formula	symmetry	system	method	surface energy σ [J/m²]
Cs3Rb2CuSb2(11-20)	#166	12.5 Å film	r2SCAN	0.28